First-principles data

## N_Si point defect near the SiO$_{2}$/Si(001) interface, 8.9 Å into the Si from interface 1, Si coordination 4
HSE06 hybrid DFT results
remark: one site in one model; this method missed its lab check
U_eff = E(q+1) + E(q−1) − 2E(q) at q = 0: 0.48 eV

## an As vacancy near the interface of Al2O3 on Ga-terminated GaAs(001), 1.7 Å into the GaAs from interface 1, the upper cation-terminated (001) face of GaAs against Al2O3, at a site bonded to 4 Ga
r2SCAN meta-GGA results
remark: one site in one model; the defect moves or rebonds away from this site; includes a wider rearrangement of the stack; a lower state of another sort isn't counted; not converged with the cell's size; the same calculation in HSE06 missed its lab check
U_eff = E(q+1) + E(q−1) − 2E(q) at q = +2: 0.57 eV
U_eff = E(q+1) + E(q−1) − 2E(q) at q = +1: 0.86 eV
U_eff = E(q+1) + E(q−1) − 2E(q) at q = 0: 0.02 eV

## near-interface Zn_Al in an a-Al$_{2}$O$_{3}$/a-InGa$_{3}$Zn$_{2}$O$_{8}$ stack, at a depth of 0.2 Å in amorphous InGa$_{3}$Zn$_{2}$O$_{8}$ from interface 1, 5-fold coordinated by O
TASK results
remark: one site in one model; involves a charge at which the stack's own anions bond to each other; the same calculation in HSE06 missed its lab check
U_eff = E(q+1) + E(q−1) − 2E(q) at q = 0: -0.07 eV

## vacant As site close to the coherent, pseudomorphic In$_{0.5}$Ga$_{0.5}$As/InP(001) interface, 6.6 angstroms inside the In$_{0.5}$Ga$_{0.5}$As from interface 1, at a site with 2 Ga and 2 In bonds
HISS results
remark: one site in one model; the same calculation in HSE06 missed its lab check
U_eff = E(q+1) + E(q−1) − 2E(q) at q = +2: -0.57 eV
U_eff = E(q+1) + E(q−1) − 2E(q) at q = +1: 1.36 eV

## vacant As site close to the coherent, pseudomorphic In$_{0.5}$Al$_{0.5}$As/In$_{0.5}$Ga$_{0.5}$As(001) interface, 3.7 angstroms inside the In$_{0.5}$Ga$_{0.5}$As from interface 1, at a site with 2 Ga and 2 In bonds
HISS results
remark: one site in one model; the defect moves or rebonds away from this site; not converged with the cell's size; the same calculation in HSE06 missed its lab check
U_eff = E(q+1) + E(q−1) − 2E(q) at q = -2: -0.27 eV

## V_Si near the SiO$_{2}$/Si$_{0.75}$Ge$_{0.25}$(110) interface (Si$_{0.75}$Ge$_{0.25}$ pseudomorphic to Si), 8.7-Å depth into Si$_{0.75}$Ge$_{0.25}$ relative to interface 1, bonded to 4 Si atoms
HISS results
remark: one site in one model; a nearby site is lower; a lower state of another sort isn't counted; the same calculation in HSE06 missed its lab check
U_eff = E(q+1) + E(q−1) − 2E(q) at q = -1: 0.21 eV

## interstitial H near the orthorhombic Hf$_{0.5}$Zr$_{0.5}$O$_{2}$(100)/amorphous SiO$_{2}$ interface, depth of 1.8 Å in amorphous SiO$_{2}$ from interface 1, 1 O neighbor(s) in charge state +1, 1 Si neighbor(s) in charge state -1
HISS results
remark: one site in one model; the H stays a proton, with its electrons on the stack's own atoms; the same calculation in HSE06 missed its lab check
U_eff = E(q+1) + E(q−1) − 2E(q) at q = 0: -2.77 eV

## a Ga vacancy near the interface of SiO2 on the polar faces of GaN, 1.2 Å into the GaN from interface 2, the N face, (000-1), of GaN against SiO2, at a site bonded to 4 N
HISS results
remark: one site in one model; the defect moves or rebonds away from this site; includes a wider rearrangement of the stack; not converged with the cell's size; the same calculation in HSE06 missed its lab check
U_eff = E(q+1) + E(q−1) − 2E(q) at q = 0: 1.05 eV
U_eff = E(q+1) + E(q−1) − 2E(q) at q = -1: -0.68 eV

## interstitial O near the interface of amorphous HfO2 on amorphous InGaZnO4, 5.9 Å into the amorphous InGaZnO4 from interface 2, bonded to 1 In + 1 O + 1 Zn at charge 0, bonded to 1 Ga + 1 In + 1 Zn at charge -2
HSE06 hybrid DFT results
remark: one site in one model; its depth differs with its charge; this method missed its lab check
U_eff = E(q+1) + E(q−1) − 2E(q) at q = -1: -0.98 eV

## As vacancy near the interface of Al$_{2}$O$_{3}$ on cation-terminated In$_{0.5}$Ga$_{0.5}$As(001), interface 1 (Al$_{2}$O$_{3}$ on the upper cation-terminated (001) face of In$_{0.5}$Ga$_{0.5}$As), 2.0 Å into In$_{0.5}$Ga$_{0.5}$As, bonded to 2 Ga + 2 In
r2SCAN meta-GGA results
remark: one site in one model; includes a wider rearrangement of the stack; the same calculation in HSE06 missed its lab check
U_eff = E(q+1) + E(q−1) − 2E(q) at q = +2: -1.15 eV
U_eff = E(q+1) + E(q−1) − 2E(q) at q = +1: 1.64 eV
U_eff = E(q+1) + E(q−1) − 2E(q) at q = 0: -0.08 eV
U_eff = E(q+1) + E(q−1) − 2E(q) at q = -1: 1.17 eV

## C substituting for Si close to the interface between Al$_{2}$O$_{3}$ and 4H-SiC(0001), Si face ((0001)) of 4H-SiC in contact with Al$_{2}$O$_{3}$, interface 1, 1.0 Å in on the 4H-SiC side, 3 C + 1 O neighbours bonded
HISS results
remark: one site in one model; includes a wider rearrangement of the stack; not converged with the cell's size; an unsure charge correction; the same calculation in HSE06 missed its lab check
U_eff = E(q+1) + E(q−1) − 2E(q) at q = -1: -2.00 eV

## near-interface N_O in an a-HfO$_{2}$/a-SiO$_{2}$ stack, mixed Hf/Si coordination (1 Hf, 1 Si), 0.7 Å inside a-HfO$_{2}$ from interface 1
r2SCAN meta-GGA results
remark: one site in one model; the same calculation in HSE06 missed its lab check
U_eff = E(q+1) + E(q−1) − 2E(q) at q = 0: 0.13 eV

## substitutional N at the O site in a-InGaZnO with In:Ga:Zn = 2:3:1, O site, first coordination shell in the undefected structure: 2 Ga (1.81, 1.87 Å) + 1 In (2.25 Å)
HSE06 hybrid DFT results
remark: a learned potential made the glass; not checked against measurements, and a related check on crystals missed; a single hole may be bound too weakly; one site in one model
correlation energy U including structural relaxation: -0.76 eV

## C_i near the a-Al$_{2}$O$_{3}$/a-InGaZn$_{4}$O$_{7}$ interface, 1.3 Å into the amorphous Al2O3 from interface 2, bonded to 2 O + 1 Zn at charge +2, bonded to 1 Al + 1 In + 2 O at charge 0
TASK results
remark: one site in one model; includes a wider rearrangement of the stack; not converged with the cell's size; its depth differs with its charge; the same calculation in HSE06 missed its lab check
U_eff = E(q+1) + E(q−1) − 2E(q) at q = +1: -0.64 eV

## oxygen interstitial in low-density a-InGaZnO$_{4}$ with a density of 5.53 g cm⁻³, where, in charge state 0, a peroxide bond joins an O lying 1.96 Å from Zn and 2.13 Å from In to an O lying 2.18, 2.24 and 2.33 Å from three In atoms
r2SCAN meta-GGA results
remark: a learned potential made the glass; not checked against measurements, and a related check on crystals missed; a single hole may be bound too weakly; one site in one model; includes a lasting rearrangement of the glass
correlation energy U including structural relaxation: -0.47 eV

## N on O's site near the interface of amorphous HfO2 on amorphous InGaZn4O7, 0.2 Å into the amorphous InGaZn4O7 from interface 2, at a site bonded to 2 Hf + 1 Zn
HISS results
remark: one site in one model; includes a wider rearrangement of the stack; not converged with the cell's size; the same calculation in HSE06 missed its lab check
U_eff = E(q+1) + E(q−1) − 2E(q) at q = +4: 1.35 eV
U_eff = E(q+1) + E(q−1) − 2E(q) at q = +3: 0.78 eV
U_eff = E(q+1) + E(q−1) − 2E(q) at q = +2: -0.74 eV

## near-interfacial H_i defect in the a-Al$_{2}$O$_{3}$/single-layer MoS$_{2}$ heterostructure, depth of 5.7 Å in amorphous Al$_{2}$O$_{3}$ from interface 2, 1 O neighbor(s) in charge state +1, 2 Al neighbor(s) in charge state -1
TASK results
remark: one site in one model; its depth differs with its charge; the same calculation in HSE06 missed its lab check
U_eff = E(q+1) + E(q−1) − 2E(q) at q = 0: -4.39 eV

## an O vacancy near the interface of Al2O3 on In-terminated InP(001), 3.5 Å into the amorphous Al2O3 from interface 1, the upper cation-terminated (001) face of InP against Al2O3, at a site bonded to 3 Al
HISS results
remark: one site in one model; includes a wider rearrangement of the stack; a lower structure may be missing; the same calculation in HSE06 missed its lab check
U_eff = E(q+1) + E(q−1) − 2E(q) at q = +1: -1.64 eV

## interstitial H near the interface of HfO2/SiO2 on Si0.75Ge0.25(001) strained to Si, 0.1 Å into the Si0.75Ge0.25 from interface 1, the upper (001) face of Si0.75Ge0.25 against SiO2, bonded to 1 Ge + 1 Si at charge +1, bonded to 1 Si at charge -1
TASK results
remark: one site in one model; the same calculation in HSE06 missed its lab check
U_eff = E(q+1) + E(q−1) − 2E(q) at q = 0: 0.07 eV

## interstitial hydrogen close to the interface between pseudomorphic Al$_{0.5}$Ga$_{0.5}$N and GaN(0001), in GaN, 5.3 Å from the Ga-face GaN(0001)/Al$_{0.5}$Ga$_{0.5}$N interface (no. 1), bonded to 1 N for q = +1 and 3 Ga for q = -1
TASK results
remark: one site in one model; its depth differs with its charge; the same calculation in HSE06 missed its lab check
U_eff = E(q+1) + E(q−1) − 2E(q) at q = 0: -1.99 eV

## Zn on Hf's site near the interface of amorphous HfO2 on amorphous In3GaZn2O8, 1.7 Å into the amorphous HfO2 from interface 2, at a site bonded to 6 O
r2SCAN meta-GGA results
remark: one site in one model; involves a charge at which the stack's own anions bond to each other; not converged with the cell's size; the same calculation in HSE06 missed its lab check
U_eff = E(q+1) + E(q−1) − 2E(q) at q = -1: -0.33 eV

## Ga vacancy near the HfO$_{2}$/GaN(0001) interface, d = 3.5 Å from interface 1 into GaN, (0001) Ga-face of GaN abutting HfO$_{2}$, NN: 4 N
HISS results
remark: one site in one model; includes a wider rearrangement of the stack; a broken-symmetry spin state; the same calculation in HSE06 missed its lab check
U_eff = E(q+1) + E(q−1) − 2E(q) at q = 0: -0.26 eV

## interstitial H near the interface of GeO2 on Ge(001), 7.7 Å into the Ge from interface 2, bonded to 2 Ge at charge +1, bonded to 1 Ge at charge -1
HISS results
remark: one site in one model; its depth differs with its charge; the same calculation in HSE06 missed its lab check
U_eff = E(q+1) + E(q−1) − 2E(q) at q = 0: -0.17 eV

## interstitial H near the Al$_{2}$O$_{3}$/Si(001) interface, 0.5 Å into the amorphous Al2O3 from interface 1, the upper (001) face of Si against Al2O3, bonded to 1 O at charge +1, bonded to 1 Al at charge -1
HISS results
remark: one site in one model; its rebonding leaves an atom further out short of a bond; its depth differs with its charge; the same calculation in HSE06 missed its lab check
U_eff = E(q+1) + E(q−1) − 2E(q) at q = 0: -0.09 eV

## substitutional N at the O site in a-InGaZnO with In:Ga:Zn = 1:4:1, at an O site with original Ga–O bond lengths of 1.85, 1.91 and 2.01 Å
r2SCAN meta-GGA results
remark: a learned potential made the glass; not checked against measurements, and a related check on crystals missed; a single hole may be bound too weakly; one site in one model; includes a lasting rearrangement of the glass
correlation energy U including structural relaxation: -0.35 eV

## As monovacancy near the interface of HfO$_{2}$-capped, Ga-terminated GaAs(001), at 7.6 Å into GaAs off interface 1, the cation-terminated GaAs (001) upper face bordering HfO$_{2}$, with bonds to 4 Ga
HSE06 hybrid DFT results
remark: one site in one model; includes a wider rearrangement of the stack; this method missed its lab check
U_eff = E(q+1) + E(q−1) − 2E(q) at q = -1: 0.90 eV

## vacant O site near the boundary between Al$_{2}$SiO$_{5}$ and GaN(0001), 4.0 Å on the Al$_{2}$SiO$_{5}$ side of interface 1 (Ga-face GaN(0001)/a-Al$_{2}$SiO$_{5}$), 2 Al + 1 Si coordinated site
TASK results
remark: one site in one model; a nearby site is lower; a lower state of another sort isn't counted; includes a wider rearrangement of the stack; a lower structure may be missing; the same calculation in HSE06 missed its lab check
U_eff = E(q+1) + E(q−1) − 2E(q) at q = +1: -0.85 eV

## As monovacancy near the interface of HfO$_{2}$-capped, In-terminated InAs(001), at 1.9 Å into InAs off interface 1, the cation-terminated InAs (001) upper face bordering HfO$_{2}$, with bonds to 4 In
HISS results
remark: one site in one model; includes a wider rearrangement of the stack; not converged with the cell's size; the same calculation in HSE06 missed its lab check
U_eff = E(q+1) + E(q−1) − 2E(q) at q = 0: -0.23 eV
U_eff = E(q+1) + E(q−1) − 2E(q) at q = -1: 0.65 eV
U_eff = E(q+1) + E(q−1) − 2E(q) at q = -2: -0.24 eV
U_eff = E(q+1) + E(q−1) − 2E(q) at q = -3: 1.16 eV

## O vacancy near the interface of amorphous SiO$_{2}$ on monolayer MoS$_{2}$, at a depth of 5.5 Å in amorphous SiO$_{2}$ from interface 2, 2-fold coordinated by Si
r2SCAN+rVV10 results
remark: one site in one model; not converged with the cell's size; the same calculation in HSE06 missed its lab check
U_eff = E(q+1) + E(q−1) − 2E(q) at q = +1: -1.56 eV

## Si vacancy near the interface of a SiO$_{2}$ layer on 4H-SiC(11-20), at a depth of 3.8 Å in the 4H-SiC from interface 1, site bound to 4 C
TASK results
remark: one site in one model; the defect moves or rebonds away from this site; the same calculation in HSE06 missed its lab check
U_eff = E(q+1) + E(q−1) − 2E(q) at q = +1: 0.92 eV
U_eff = E(q+1) + E(q−1) − 2E(q) at q = 0: -0.85 eV
U_eff = E(q+1) + E(q−1) − 2E(q) at q = -1: 1.04 eV

## an N vacancy near the interface of Si3N4 on GaN(1-100), 2.5 Å into the amorphous Si3N4 from interface 2, at a site bonded to 3 Si
TASK results
remark: one site in one model; not converged with the cell's size; the same calculation in HSE06 missed its lab check
U_eff = E(q+1) + E(q−1) − 2E(q) at q = +2: -1.05 eV

## missing oxygen atom near the interface of o-HfO$_{2}$(100) on a-Al$_{2}$O$_{3}$, at a depth of 1.9 Å in amorphous Al$_{2}$O$_{3}$ from interface 2, 3-fold coordinated by Al
HSE06 hybrid DFT results
remark: one site in one model; not converged with the cell's size; a lower structure may be missing; this method missed its lab check
U_eff = E(q+1) + E(q−1) − 2E(q) at q = +1: -1.48 eV